According to r2SCAN (our DFT code, free layers: 2, k points: 12, layers: 4), oxygen adsorbed on Re(0001) has an oxygen adsorption energy (θ = 1/4 ML) of -3.84 eV, an adsorption energy E_ads of the O added between 1/4 and 1/2 ML of -3.72 eV, an adsorbate-induced work function change at 1/4 ML of 0.10 eV and a ν⊥(O) at 1/4 ML of 540 cm^-1.
According to PET-MAD (a learned potential), an O adlayer on a monolayer Cu film atop Re on Ru(0001) under an imposed strain of +3.8% has an oxygen adsorption energy (θ = 1/4 ML) of -3.30 eV, an adsorption energy E_ads of the O added between 1/4 and 1/2 ML of -2.17 eV, a differential O adsorption energy from 1/2 to 1 ML of -0.879 eV and a ν⊥(O) at 1/4 ML of 405 cm^-1.
According to PET-MAD (a learned potential), a Σ5 twist (100) grain boundary in Cu with S in hole 1 and S for its tight atom has a segregation energy per defect of -0.24 eV, a GB energy of 0.58 J m⁻² and a grain boundary expansion of 1.03 angstrom.
At the LDA (SIESTA, unrelaxed, basis: double-ζ polarised, transmission mesh ang: 120) level, a Σ13(510) tungsten grain boundary with Si substituted at the spacious site and one B atom in interstitial void 1 shows a RA of 1.056 fΩ m².